Computed values

LAK on r²SCAN geometries run on amorphous In-Zn-O with In:Zn = 1:1, Zn atom (bonded to 4 O; 2.60 Å from the defect) at an O vacancy holding one H (charge +1; as H on metal; the missing O was bonded to 3 In and 1 Zn; nearest metals In at 2.0 Å, In at 2.3 Å, In at 2.5 Å, Zn at 2.6 Å and Zn at 2.6 Å) (remark: such values missed their lab check; a learned potential made the glass; the sign means little, as η is near 1) finished: ⁶⁷Zn C_Q = -18.5 MHz
HSE06 (relaxed in HSE06) run on substitutional nitrogen impurity (N_O) in an amorphous oxide of In and Ga in the atomic ratio 1:2, O position with first-shell Ga at 1.88, 1.91, 1.95 Å in the undefected host, EF at the CB minimum, (1/2)N2 and (1/2)O2 as energy references (remark: a learned potential made the glass; not checked against measurements, and a related check on crystals missed; one site in one model) finished: E^f (q = +1) = 5.48 eV, E^f (q = 0) = 4.38 eV, E^f (q = -1) = 3.25 eV